dicalcium nitride (Ca2N) in R-3m, (11-20) surface plane, 3.6 Å thick / GGA-PBE / mean density of states in a window of roughly ±0.2 eV centred on E_F 0.398 states/eV per atom
Cu3Se2 in P-42_1m, (100) surface plane, 6.4 Å thick / optB88-vdW / mean density of states in a window of roughly ±0.2 eV centred on E_F 0.778 states/eV per atom
AlMoB MAB phase in Cmcm, (001) surface plane, 10.8 Å thick / GGA-PBEsol / mean density of states in a window of roughly ±0.2 eV centred on E_F 0.415 states/eV per atom
ZrVSi in P4/nmm, (100) surface, 5.5 Å film / GGA-PBE / mean density of states in a window of roughly ±0.2 eV centred on E_F 1.094 states/eV per atom
Ni2PdCo in C2/m, (010) surface plane, 7.8 Å thick / GGA-PBE / mean density of states in a window of roughly ±0.2 eV centred on E_F 1.367 states/eV per atom / spin polarization near the Fermi level -82.15 % / maximum local spin moment 2.040 Bohr magnetons
Pt2LaGeSi, (010) thin film, approximately 11 Å in thickness, {100}-oriented with respect to the parent tetragonal axes / r2SCAN+SOC / mean density of states in a window of roughly ±0.2 eV centred on E_F 0.403 states/eV per atom
Ba2P in R-3m / MS2 / mean density of states in a window of roughly ±0.2 eV centred on E_F 0.526 states/eV per atom / mean Fermi speed 3.476 10⁵ m/s
Ta2W2Mo in Cm / r2SCAN meta-GGA / mean density of states in a window of roughly ±0.2 eV centred on E_F 0.518 states/eV per atom
AgAl in R-3m / WC / mean density of states in a window of roughly ±0.2 eV centred on E_F 0.347 states/eV per atom
LiCu3 in I4/mmm, (100) surface, 7.3 Å film / GGA-PBE (remark: doubtful) / mean density of states in a window of roughly ±0.2 eV centred on E_F 0.338 states/eV per atom
Sc2CSe in R-3m / GGA-PBEsol / mean density of states in a window of roughly ±0.2 eV centred on E_F 0.091 states/eV per atom
titanium diarsenide (TiAs2) in Pnnm, (010) surface plane, 16.4 Å thick / DFT-LDA / mean density of states in a window of roughly ±0.2 eV centred on E_F 0.491 states/eV per atom